{"formula": "gas-phase dissociation AsH2(NEtMe) → AsH2 + NEtMe", "xc": "PBE0-D3(BJ)//ωB97X-D3(BJ)", "remark": "not checked against measurements", "bond strength (BDE, 0 K) [eV]": 2.13}
{"formula": "Si0.5Ge0.5(100)-(2×1) with one H per dimer atom", "case": "etch step (*Si)2(*SiH)GeH + HF(g) → (*Si)2GeHF + *SiH2 (HF breaking the Ge-Si dimer bond), starting geometry around one Ge atom: Ge-H bond of 1.54 Å, Ge-Si bonds of 2.40, 2.41 and 2.44 Å, in a cell of 1.22 nm²", "xc": "transition-state theory on RPBE//r2SCAN+rVV10", "remark": "r2SCAN+rVV10 missed its lab check on barriers; one random arrangement of the alloy", "log10 of the reaction rate per free site (s⁻¹) from the gas at 1 Torr and 25 °C": -21.9, "log10 of the reaction rate per free site (s⁻¹) from the gas at 1 Torr and 250 °C": -11.0, "log10 of the reaction rate per free site (s⁻¹) from the gas at 1 Torr and 600 °C": -5.1}
{"formula": "monoclinic HfO2", "sg": "P21/c", "case": "C on O's site, on the O site with 4 Hf neighbours at a mean 2.20 Å, net spin 1 μB at charge +1 and 0 μB at charge 0, in a metastable form at charge +1", "xc": "r2SCAN", "remark": "one charge is never the lowest (negative U); the spin is unsure", "offset ΔQ of the potential energy curve minima for charge states +1 and 0 [amu^½ Å]": 2.92, "maximum displacement of any atom between the q = +1 and q = 0 geometries [Å]": 0.17}
{"formula": "the gas-phase dissociative ionization e⁻ + SnFCl → SnCl⁺ + F + 2 e⁻", "xc": "CCSD(T)//ωB97X-D3(BJ)", "remark": "not checked against measurements", "0 K thermochemical threshold energy [eV]": 12.27}